Computed values

With r2SCAN, we obtain for Ti2V2C3 in R-3m a formation energy of -0.8 eV/atom.